- monoclinic Cu3O4 in P2_1/c: HSE magnetic moment 0.14 Bohr magnetons per atom
- orthorhombic ScNbB3 in Cmcm: r²SCAN volume 10.5 Å³/atom
- CeCu2Al5 in Immm: r²SCAN (remark: the magnetic order is undecided) magnetic moment 0.12 Bohr magnetons per atom
- CePtSi2 in Cmcm: GGA-PBE E_f -0.99 eV/atom